First-principles data

- Mo3 Nb1 (R-3m): MACE-MPA-0 (machine-learned potential) K_0 288 GPa
- ordered Sc0.75Ga0.25N (Cmmm): DFT-PBEsol K_0 211 GPa
- Mg5 O7 Zn2 (C2/m): rigid-ion Morse (force field) K_0 174 GPa
- Cs2 I6 La1 Li1 (Fm-3m): MACE-MPA-0+D3(BJ) (machine-learned potential) K_0 17 GPa
- tellurium (Te) (Pm-3m): PBE+D3(BJ) K_0 58 GPa [measured: Te (P3121): bulk modulus = 23 GPa (298 K)]
- half-Heusler ScPtSb: DFT-PBEsol K_0 125 GPa
- HfZrNb2S8 (C2/m): PET-OMAD-S (machine-learned potential) K_0 48 GPa
- Al1 Lu1 O6 Sc2 (P-6m2): MACE-MPA-0+D3(BJ) (machine-learned potential) K_0 168 GPa
- Al1 Ga2 In1 O6 (P-3m1): MACE-MPA-0 (machine-learned potential) K_0 175 GPa
- Ge2 Re1 (C2/m): DFT-r2SCAN K_0 172 GPa
- ordered InSe0.5S0.5 (P3m1): PBE+D3(BJ) K_0 30 GPa
- Hf1 O2 Pb1 S1 (P4/mmm), at 3 GPa: SevenNet-l3i5 (machine-learned potential) K_0 128 GPa
- bismuth oxyselenide (Bi2O2Se) (I4/mmm): DFT (LDA) K_0 92 GPa
- tetragonal germanium disulfide (I-42d): PBE+D3(BJ) K_0 25 GPa [measured: GeS2 (amorphous): bulk modulus = 13.5 GPa]
- Al1 As1 Ga1 Sb1 (Pmm2), keeping the GaAlPSb lattice: DFT-PBEsol K_0 78 GPa
- Lu1 S1 Se1 Tl1 (R3m): MACE-MPA-0 (machine-learned potential) K_0 40 GPa
- zincblende Si0.5Ge0.5: AM05 K_0 80 GPa
- copper (Cu): DFT-PBEsol K_0 164 GPa [measured: bulk modulus = 140 GPa (293 K, soft)]
- Cd1 Mg1 O8 W2 (P2): PET-OMat-S (machine-learned potential) K_0 124 GPa
- ordered Cd0.2Mg0.8O (I-4m2): PET-OMat-S (machine-learned potential) K_0 109 GPa
- yttrium fluoride (YF3) (Pm-3m): DFT-PBE K_0 72 GPa
- BaGeO3 (Amm2): AM05 K_0 67 GPa
- ordered Ge0.5Sn2.5N4 (Pm): SevenNet-0 (machine-learned potential) K_0 100 GPa
- cubic barium zirconate (Pm-3m), at 5 GPa: PET-MAD-S 1.6 (machine-learned potential) K_0 174 GPa